DFT results

Task: estimate the r2SCAN result for an Os-for-Hf substitution in m-HfO2 (net magnetization 1 μB (q = -3), 0 μB (q = -4), metastable geometry for q = -3) (remark: one charge is never the lowest (negative U); the host also self-traps holes; such energies were too low in their lab check).
Answer: vertical transition energy for radiative hole capture, initial charge state -4 2.61 eV and vertical photoionization energy for hole emission from charge state -3 4.33 eV